Computed values

According to PBEsol, the (100) surface of Ni2Cu3 (C2/m) (3.6 Å film) has a work function of 4.82 eV. According to LDA, a neutral missing In atom (v<sub>In</sub>) in hexagonal InGa<sub>2</sub>P<sub>3</sub> (P6<sub>3</sub>mc) (36-atom cell) has a largest spin moment on one atom of 0.632 μB. According to revPBE+D3(BJ), a fluorite-type LuH<sub>2</sub>(110) slab (Fm-3m) (10.6 Å film) has a density of states within about 0.2 eV of the Fermi level of 0.236 states/eV per atom. At the PBEsol level, Zr substituting for Y in Y2ZnSe4 (Fd-3m) (25% Zr) shows a calculated gap between filled and empty levels of 0.000 eV. At the HSE06 level, a two-dimensional structure of PbBr<sub>2</sub> shows an ionization energy of 7.69 eV. At the PBEsol level, Ag substituting for Pd (site 2 of 3) in NiPd (P4mm) (8.33% Ag) (remark: doubtful: the average over energy may be far from the value at the Fermi level itself, and can even change the other way) shows a spin polarisation near the Fermi level of -54.48 %. At the SevenNet-l3i5 (machine-learned potential) level, orthorhombic Sr<sub>2</sub>ZrO<sub>4</sub> (Pbam) shows a volume of 15.4 Å³ per atom. According to PBEsol, a rhombohedral Si<sub>2</sub>CGe(11-20) slab (R3m) (7.0 Å film) has a work function of 4.72 eV. According to LDA, a neutral Se antisite on the S site (Se<sub>S</sub>) (site 1 of 2) in trigonal Mo<sub>2</sub>S<sub>2</sub>SeTe (P3m1) (under -3% of biaxial strain in the (0001) plane, 24-atom cell, from the pure elements) (remark: doubtful: it includes the strain energy of another functional's geometry) has a formation energy of 0.60 eV. According to PBEsol, a trigonal Ga<sub>3</sub>AlSb<sub>4</sub>(11-20) slab (P3m1) (4.3 Å film) has an electron affinity of 3.87 eV. At the PBEsol level, an orthorhombic Ag<sub>3</sub>CuSn<sub>2</sub>(010) slab (Immm) (8.4 Å film) (remark: doubtful) shows a density of states within about 0.2 eV of the Fermi level of 0.394 states/eV per atom. According to PBE, a (111)-oriented film of Ag (about 10 Å thick, with Sn for the outermost Ag) has a mean distance to the nearest neighbour of 2.934 Å, a height between the outermost atoms of 7.620 Å and a distance from a replaced site to the nearest atom of the rest of the film of 3.107 Å. According to PBEsol, orthorhombic Ti<sub>2</sub>TaNiPd<sub>2</sub>Ge<sub>3</sub> (Amm2) has a mean distance from Ni to its 4 nearest neighbours of 2.383 Å. At the PBE+D4 level, TeSe (P4/mmm) shows a density of states within about 0.2 eV of the Fermi level of 0.525 states/eV per atom and a mean Fermi velocity of 14.75 10⁵ m/s. At the PBE level, rhombohedral MgZn<sub>3</sub>S<sub>3</sub>Se (R3m) shows a lattice constant a of 3.946 Å, a lattice constant c of 38.69 Å, a density of 3.778 g/cm³, a mean distance to the nearest neighbour of 2.387 Å and a shortest distance between two atoms of 2.351 Å. According to PBE, tetragonal Ti<sub>2</sub>Sb (I4/mmm) has a lattice constant a of 3.921 Å, a lattice constant c of 14.83 Å, a density of 6.336 g/cm³, a mean distance to the nearest neighbour of 2.785 Å and a shortest distance between two atoms of 2.773 Å.